Calculated properties

PBEsol predicts that the Σ43 (335)[1-10] symmetric tilt grain boundary in fcc Cu (pulled along its normal at 0 K with the lateral lattice held, 44-site bicrystal 2.5 Å across at its narrowest with boundaries 12 Å apart, 450 eV cutoff, strain counted from the clean bicrystal's length, tension positive) (remark: the cell's two boundaries interact) has a normal stress at 16.5% elongation of 19.0 GPa and a normal stress at 17.25% elongation of 19.3 GPa.